Simulation summary

* Ta4Nb3 (R-3m): PET-OMAD-S (machine-learned potential) min. optical phonon freq. at Γ (imag. as negative) 65.93 cm-1
* Hf3SnSe8 (P2/m), neutral H interstitial, 24-atom cell: r2SCAN+D3(BJ) maximum change in position of a host atom 0.253 Å
* HfTa2C2 (Immm): DFT-PBEsol V/N 13.5 A^3/atom
* Bi5Se8 (F-43m), P_Se (4-fold site), with 12.5% phosphorus: HSE03 (remark: doubtful: the average over energy may be far from the value at the Fermi level itself, and can even change the other way) density of states N(E) averaged over approximately E_F ± 0.4 eV 0.303 states/eV per atom
* Hf3C2Si (P6_3/mmc): HSE12s density of states N(E) averaged over approximately E_F ± 0.4 eV 0.237 states/eV per atom, Hill-averaged shear modulus G_H 141.3 GPa, E_VRH 340.9 GPa, elastic stiffness coefficient c11 371.6 GPa, elastic stiffness coefficient c12 100.1 GPa, elastic stiffness coefficient c13 109.0 GPa
* Ga2AlB2As5 (0 1 0) (Cm), t_film = 7.4 Å: HISS calculated minimum direct band gap 1.760 eV
* CsCl-type CoAl, Ti_Co, site fraction 1/16: DFT-r2SCAN (remark: doubtful) cell length a 2.859 Å, avg. dopant–NN distance (8 neighbors) 2.603 Å, ΔV_atom/V_atom 3.811 %
* C15 NbCr2 (Fd-3m), Au_Nb, site fraction 1/8: rev-vdW-DF2 density of states N(E) averaged over approximately E_F ± 0.4 eV 1.043 states/eV per atom